DFT results

r²SCAN+U predicts that SrCrO₅As (C2/c, no. 15) has an average volume per atom of 12.6 Å^3/atom.
HSE06 predicts that SnAl₂BaS₆ (C2/c, no. 15) has a theoretical band gap of 1.57 eV.
r²SCAN + SOC gives ScSbO3 (C2/c) a SOC-induced valence-band spin splitting of 0.00 meV, a valence-band spin-splitting strength α_v of 0.00 eV Å, a spin splitting of the conduction band of 0.00 meV and a conduction-band spin-splitting constant α of 0.00 eV Å.
r²SCAN predicts that PdRh₂Mg₃ (Cmmm, no. 65) has an average volume per atom of 15.0 Å^3/atom.
r²SCAN predicts that Ti₃Te₂Se₂ (C2/m, no. 12) has a shear modulus μ of 38.7 GPa, an E of 93.3 GPa, a lateral contraction ratio ν of 0.21, a ρ_calc of 5.80 g cm⁻³, a bulk modulus of 52.5 GPa and a universal elastic anisotropy index of 0.36.
r²SCAN gives Ag₅HfMg₄ (P4/mmm, no. 123) a net spin moment of 0.07 μB/atom.
r²SCAN+rVV10 predicts that KRb₂SbSe₄ (I-42m, no. 121) has a ΔE_hull of 8 meV per atom, a cohesive energy of the solid of 3.05 eV/atom, a ρ_calc of 4.01 g cm⁻³ and a heat of formation with spin-orbit effects included of -1.021 eV/atom.
r²SCAN predicts that W₃V₃Si₂ (R32, no. 155) has a shear modulus μ of 153 GPa, an E of 384 GPa, a lateral contraction ratio ν of 0.25, a ρ_calc of 11.5 g cm⁻³, a bulk modulus of 256 GPa and a universal elastic anisotropy index of 0.10.
r²SCAN predicts that SnRu₆Ta₅ (P2/m, no. 10) has an average net Bader charge per Ta atom of 1.23 e, an average net Bader charge per Ru atom of -1.10 e and an average net Bader charge per Sn atom of 0.41 e.
r²SCAN predicts that L12 Co₃V has a logarithmic derivative of the magnetic moment with respect to volume of 2.23 and a bulk modulus of 222 GPa.
r²SCAN predicts that Ag₆BaGe₂ (P4/mmm, no. 123) has a principal EFG component V_zz at the Ba site of 2.62 ×10²¹ V/m², a quadrupole asymmetry parameter for barium of 0.00, a magnitude of e²qQ/h at the Ba site of 15.0 MHz, a frequency of the uppermost Ba NQR line of 7.49 MHz, a principal EFG component V_zz at the Ge site of 8.78 ×10²¹ V/m² and a quadrupole asymmetry parameter for germanium of 0.00.
r²SCAN gives Al₂InBiS₆ (C2/c, no. 15) a formation energy per atom of -0.89 eV/atom.